Simulation summary

[r²SCAN+D3(BJ)] tetragonal NaLiCuPS4 in I-4, -0.8% biaxial strain in the (001) plane: static εr = 7.9
[r2SCAN] orthorhombic Mg2Be3S4Se in Imm2: static εr = 7.6
[r²SCAN+D3(BJ)-ATM] orthorhombic RbCsAuBi in Ama2 (remark: doubtful): static εr = 11.9
[PBEsol] trigonal Ca2H3Cl in P-3m1 (remark: doubtful: it relaxed to a cell whose proportions differ from the given one's by over 8%): static εr = 13.5
[r²SCAN+D4] rhombohedral In2Al3N5 in R3m, at 20 GPa: static εr = 8.7
[r2SCAN] cubic Zr3TiO8 in P-43m, +0.8% biaxial strain in the (001) plane: static εr = 29.9
[r2SCAN] tetragonal MgInAlTe4 in I-4, -2% uniaxial strain along [100]: static εr = 9.5
[r2SCAN] monoclinic Y2O2S (diyttrium dioxide sulfide) in C2/c: static εr = 23.4 [expt.: Y2O2S (P-3m1): static permittivity 18 (approximate)]
[PBEsol] tetragonal Cu2ZnZrSe4 in I-42m, +4.5% shear strain between [001] and [100] (remark: doubtful): static εr = 13.7
[PBEsol] rhombohedral Na2CaPbBr6 in R3: static εr = 9.0
[PBEsol] orthorhombic ScInN2 in Pmma (remark: doubtful): static εr = 26.3
[r2SCAN] monoclinic HgGa2S2Se2 in C2, +3% shear strain between [100] and [010]: static εr = 12.0
[PBEsol] tetragonal MgZnGeS4 in I-4, +2.4% uniaxial strain along [110]: static εr = 8.8
[PBEsol] cubic BaTeF6 in Fm-3m: static εr = 7.2
[r2SCAN] Hg2MoWO8 in C2: static εr = 11.9
[r2SCAN] tetragonal Sr2ZnTe2F2 in P-4m2: static εr = 11.7
[PBEsol] monoclinic SrH2PbO2Br2 in Cm: static εr = 14.3
[r2SCAN] orthorhombic zinc silicon nitride, -1% biaxial strain in the (001) plane: static εr = 9.1
[PBEsol] BaMgH2O2At2 in Cm: static εr = 9.4
[r2SCAN] tetragonal BaSrCl2Br2 in P4mm: static εr = 7.8
[r2SCAN] Ge2N2O in Cmc21, -2% uniaxial strain along [010]: static εr = 7.1
[r²SCAN+D3(BJ)] cubic ZnTiF6 (zinc fluorotitanate) in Fm-3m: static εr = 7.7
[PBEsol] InNbO4 in C2/m, on the lattice of GaNbO4: static εr = 19.6
[PBEsol] monoclinic Ta3NbN4O4 in Cm: static εr = 43.3